{"formula": "Zn4PbTe2Se3", "sg": "No. 8", "xc": "DFT-PBEsol", "min. optical phonon freq. at Γ (imag. as negative) [1/cm]": 32.03, "mean high-frequency relative permittivity": 9.052, "n_avg (long-wavelength limit, mean over directions)": 3.009}
{"formula": "ordered In0.4Ga0.6As0.4Sb0.6", "sg": "No. 160", "xc": "DFT-PBEsol", "min. optical phonon freq. at Γ (imag. as negative) [1/cm]": 28.05}